Within DFT (r2SCAN), an O atom (neighbours Ga at 1.99 Å (which has 5 O), Zn at 2.00 Å (4 O), In at 2.27 Å (6 O), In at 2.44 Å (6 O); H at 2.19 Å; 2.2 Å from the defect) at interstitial H (charge 0; as H on metal; nearest metals Zn at 1.7 Å, Ga at 2.2 Å, Ga at 2.7 Å, In at 2.9 Å and Zn at 3.2 Å) in amorphous InGaZnO4 (cooled at 3 K/ps) (remark: a learned potential made the glass; this form is never the stable one in HSE06) is found to have an isotropic ¹⁷O hyperfine coupling of -68.0 MHz, a principal ¹⁷O hyperfine value (smallest in size) of -32.0 MHz, a principal ¹⁷O hyperfine value (middle in size) of -32.0 MHz and a principal ¹⁷O hyperfine value (largest in size) of -140 MHz.